{"compound": "Cu2ZnGa2Se2S3", "space_group": "Cm", "method": "GGA-PBEsol", "strong optical absorption onset E_onset at 10 μm⁻¹ [eV]": 1.976, "589 nm reflectivity [%]": 30.79, "refractive index n (λ = 589 nm)": 3.382, "extinction coefficient k at 589 nm": 0.587, "refractive index n (λ = 193 nm)": 2.163, "extinction coefficient k at 193 nm": 2.200}
{"compound": "Cs2Sr4BiSbO10", "space_group": "C2/m", "method": "HSE12", "strong optical absorption onset E_onset at 10 μm⁻¹ [eV]": 4.463, "589 nm reflectivity [%]": 9.461, "refractive index n (λ = 589 nm)": 1.889, "extinction coefficient k at 589 nm": 0.000, "refractive index n (λ = 193 nm)": 2.182, "extinction coefficient k at 193 nm": 0.154}
{"compound": "CsTlCu2Ti2Se6", "space_group": "Pm", "method": "r2SCAN meta-GGA", "strong optical absorption onset E_onset at 10 μm⁻¹ [eV]": 1.302, "589 nm reflectivity [%]": 35.70, "refractive index n (λ = 589 nm)": 3.251, "extinction coefficient k at 589 nm": 1.467, "refractive index n (λ = 193 nm)": 1.632, "extinction coefficient k at 193 nm": 1.533}
{"compound": "copper zinc titanium sulfide (Cu2ZnTiS4)", "space_group": "Pmn2_1", "method": "M05-2X", "strong optical absorption onset E_onset at 10 μm⁻¹ [eV]": 5.228, "589 nm reflectivity [%]": 17.44, "refractive index n (λ = 589 nm)": 2.434, "extinction coefficient k at 589 nm": 0.000, "refractive index n (λ = 193 nm)": 3.092, "extinction coefficient k at 193 nm": 2.207}
{"compound": "Zn3TeSe2", "space_group": "I212121", "method": "HSE06 hybrid DFT", "strong optical absorption onset E_onset at 10 μm⁻¹ [eV]": 3.114, "589 nm reflectivity [%]": 28.16, "refractive index n (λ = 589 nm)": 3.256, "extinction coefficient k at 589 nm": 0.122, "refractive index n (λ = 193 nm)": 1.780, "extinction coefficient k at 193 nm": 2.512}
{"compound": "CsKLi2TiSe4", "space_group": "P2", "method": "GGA-PBEsol", "strong optical absorption onset E_onset at 10 μm⁻¹ [eV]": 2.497, "589 nm reflectivity [%]": 22.21, "refractive index n (λ = 589 nm)": 2.781, "extinction coefficient k at 589 nm": 0.057, "refractive index n (λ = 193 nm)": 1.941, "extinction coefficient k at 193 nm": 1.425}
{"compound": "Al2AsN", "space_group": "Cm", "method": "GGA-PBEsol", "strong optical absorption onset E_onset at 10 μm⁻¹ [eV]": 2.524, "589 nm reflectivity [%]": 32.54, "refractive index n (λ = 589 nm)": 3.648, "extinction coefficient k at 589 nm": 0.169, "refractive index n (λ = 193 nm)": 1.886, "extinction coefficient k at 193 nm": 2.206}
{"compound": "HfZr2TiSi4O16", "space_group": "P-4m2", "method": "HSEsol", "strong optical absorption onset E_onset at 10 μm⁻¹ [eV]": 4.686, "589 nm reflectivity [%]": 10.58, "refractive index n (λ = 589 nm)": 1.964, "extinction coefficient k at 589 nm": 0.000, "refractive index n (λ = 193 nm)": 2.114, "extinction coefficient k at 193 nm": 0.332}